First-principles data

An O atom (bonded to 3 In and 1 Ga; 2.73 Å from the defect) at interstitial H (charge +1; as a hydroxyl; nearest metals Ga at 2.3 Å, In at 2.4 Å, Ga at 2.5 Å, Ga at 2.8 Å and In at 3.0 Å) in amorphous InGaZnO_x (In/Ga/Zn molar ratio 2/1/1) was studied in HSE06 on r²SCAN geometries (remark: such values missed their lab check; a learned potential made the glass), where its NQCC C_Q for ¹⁷O equals -1.97 MHz. An O atom (bonded to 2 In and 2 Ga; 3.09 Å from the defect) at interstitial H (charge -1; as H on metal; nearest metals In at 1.9 Å, In at 2.0 Å, Ga at 2.6 Å, In at 2.9 Å and Ga at 3.4 Å) in amorphous In-Ga oxide (In:Ga = 1:1) was studied in LAK on r²SCAN geometries (remark: such values missed their lab check; a learned potential made the glass; usually not the lowest form at this charge; includes a lasting rearrangement of the glass), where its NQCC C_Q for ¹⁷O equals 2.25 MHz. An O atom (bonded to 1 In, 1 Ga and 2 Zn; 3.80 Å from the defect) at an O vacancy (charge 0; the missing O was bonded to 1 In, 1 Ga and 2 Zn; nearest metals Zn at 1.4 Å, Zn at 1.7 Å, In at 2.3 Å, Ga at 2.7 Å and Ga at 3.1 Å) in InGaZnO4 (amorphous, quench rate = 3 K/ps) was studied in HSE06 on r²SCAN geometries (remark: such values missed their lab check; a learned potential made the glass; includes a lasting rearrangement of the glass; the sign means little, as η is near 1), where its NQCC C_Q for ¹⁷O equals 2.08 MHz. Within r2SCAN, an O atom (bonded to 3 Ga; 2.68 Å from the defect) (the higher in coupling of 2 such) at an O vacancy holding one H (charge -1; as H on metal; the missing O was bonded to 3 Ga; nearest metals Ga at 1.6 Å, Ga at 1.6 Å, Ga at 2.1 Å, Ga at 3.3 Å and Ga at 3.4 Å) in amorphous-phase Ga2O3 (remark: such values missed their lab check; a learned potential made the glass; metals trap two of the electrons, and in HSE06 such forms are almost never as stable as charge +1) is found to have a NQCC C_Q for ¹⁷O of 6.69 MHz and a quadrupole asymmetry parameter η of 0.30. An O atom (bonded to 3 In at 1.99 to 2.11 Å) in amorphous indium zinc oxide with an atomic In:Zn ratio of 5:1 (defect-free, quenched sample 2) was studied in r2SCAN (remark: such values missed their lab check; a learned potential made the glass), where its NQCC C_Q for ¹⁷O equals 4.72 MHz and its quadrupole asymmetry parameter η equals 0.79. Within LAK on r²SCAN geometries, an O atom (bonded to 2 In and 2 Zn; 3.27 Å from the defect) at interstitial H (charge -1; as H on metal; nearest metals Zn at 1.6 Å, Ga at 1.8 Å, In at 3.0 Å, Zn at 3.5 Å and In at 3.5 Å) in amorphous InGaZnO_x (In/Ga/Zn molar ratio 2/1/2) (remark: such values missed their lab check; a learned potential made the glass; usually not the lowest form at this charge; includes a lasting rearrangement of the glass) is found to have a NQCC C_Q for ¹⁷O of -1.06 MHz. An O atom (bonded to 4 In at 2.11 to 2.34 Å) in amorphous indium gallium oxide with an atomic In:Ga ratio of 3:1 (defect-free, quenched sample 4) was studied in r2SCAN (remark: such values missed their lab check; a learned potential made the glass), where its NQCC C_Q for ¹⁷O equals 3.04 MHz and its quadrupole asymmetry parameter η equals 0.48. Within r2SCAN, an O atom (bonded to 1 In and 3 Zn; 2.93 Å from the defect) at an O vacancy holding one H (charge +1; as H on metal; the missing O was bonded to 3 In and 1 Zn; nearest metals Zn at 2.0 Å, In at 2.1 Å, In at 2.2 Å, In at 2.7 Å and Zn at 2.8 Å) in amorphous In-Zn oxide (In:Zn = 1:3) (remark: such values missed their lab check; a learned potential made the glass) is found to have a NQCC C_Q for ¹⁷O of 3.16 MHz and a quadrupole asymmetry parameter η of 0.63. Within HSE06 on r²SCAN geometries, an O atom (bonded to 2 Ga and 1 Zn; 3.31 Å from the defect) at an O vacancy (charge +2; the missing O was bonded to 3 In and 1 Ga; nearest metals Ga at 1.6 Å, In at 2.1 Å, In at 2.5 Å, In at 2.8 Å and In at 3.3 Å) in amorphous InGaZnO_x (In/Ga/Zn molar ratio 4/1/1) (remark: such values missed their lab check; a learned potential made the glass) is found to have a NQCC C_Q for ¹⁷O of 4.93 MHz. Within LAK on r²SCAN geometries, an O atom (bonded to 2 In and 1 Ga at 1.87 to 2.16 Å) in amorphous InGaZnO_x (In/Ga/Zn molar ratio 3/1/1) (defect-free, quenched sample 4) (remark: such values missed their lab check; a learned potential made the glass; the sign means little, as η is near 1) is found to have a NQCC C_Q for ¹⁷O of 3.24 MHz. Within LAK on r²SCAN geometries, an O atom (bonded to 1 Ga and 2 Zn; 3.81 Å from the defect) at interstitial H (charge -1; as a hydroxyl; nearest metals Ga at 2.5 Å, Ga at 2.5 Å, Zn at 2.5 Å, Zn at 2.6 Å and Zn at 2.8 Å) in amorphous gallium zinc oxide with an atomic Ga:Zn ratio of 1:1 (remark: such values missed their lab check; a learned potential made the glass; metals trap two of the electrons, and in HSE06 such forms are almost never as stable as charge +1; the sign means little, as η is near 1) is found to have a NQCC C_Q for ¹⁷O of -4.30 MHz. An O atom (bonded to 2 In and 2 Zn; 3.29 Å from the defect) at interstitial H (charge -1; as a hydroxyl; nearest metals Zn at 2.4 Å, Zn at 2.5 Å, In at 2.7 Å, Zn at 2.9 Å and Zn at 3.3 Å) in amorphous InGaZnO_x (In/Ga/Zn molar ratio 5/1/6) was studied in HSE06 on r²SCAN geometries (remark: such values missed their lab check; a learned potential made the glass; it may ionize in a larger cell; metals trap two of the electrons, and in HSE06 such forms are almost never as stable as charge +1), where its NQCC C_Q for ¹⁷O equals 2.00 MHz. Within r²SCAN with semicore states, an O atom (bonded to 2 In and 2 Zn at 1.96 to 2.21 Å) in amorphous InGaZnO_x (In/Ga/Zn molar ratio 3/1/2) (defect-free, quenched sample 1) (remark: such values missed their lab check; a learned potential made the glass; the sign means little, as η is near 1) is found to have a NQCC C_Q for ¹⁷O of 2.28 MHz. An O atom (bonded to 1 In and 3 Zn; 3.15 Å from the defect) at interstitial H (charge -1; as a hydroxyl; nearest metals Zn at 2.4 Å, Zn at 2.5 Å, Zn at 2.5 Å, Zn at 2.5 Å and Zn at 2.6 Å) in amorphous indium zinc oxide with an atomic In:Zn ratio of 1:5 was studied in HSE06 on r²SCAN geometries (remark: such values missed their lab check; a learned potential made the glass; it may ionize in a larger cell; metals trap two of the electrons, and in HSE06 such forms are almost never as stable as charge +1), where its NQCC C_Q for ¹⁷O equals -1.92 MHz. Within r2SCAN, an O atom (bonded to 3 In and 1 Zn at 2.12 to 2.23 Å) in amorphous In-Ga-Zn oxide (In:Ga:Zn = 4:2:3) (defect-free, quenched sample 1) (remark: such values missed their lab check; a learned potential made the glass; the sign means little, as η is near 1) is found to have a NQCC C_Q for ¹⁷O of -2.12 MHz and a quadrupole asymmetry parameter η of 0.95. Within LAK on r²SCAN geometries, an O atom (bonded to 2 Ga and 1 Zn at 1.82 to 2.00 Å) in amorphous gallium zinc oxide with an atomic Ga:Zn ratio of 2:1 (defect-free, quenched sample 1) (remark: such values missed their lab check; a learned potential made the glass) is found to have a NQCC C_Q for ¹⁷O of 4.57 MHz. Within LAK on r²SCAN geometries, an O atom (bonded to 1 In, 1 Ga and 1 Zn at 1.83 to 2.20 Å) in amorphous InGaZnO_x (In/Ga/Zn molar ratio 1/3/2) (defect-free, quenched sample 4) (remark: such values missed their lab check; a learned potential made the glass) is found to have a NQCC C_Q for ¹⁷O of 3.74 MHz.